TASK predicts that the arsenic vacancy (V_As) close to the interface of indium-terminated InAs(001) with HfO₂ (d = 1.9 Å from interface 1 on the InAs side, upper InAs (001) face with cation termination contacting HfO₂, 4×In coordination) (remark: one site in one model; one charge is only metastable; the same calculation in HSE06 missed its lab check) has a thermodynamic charge-state transition energy (+3/+2) from the valence band top of InAs of -0.03 eV.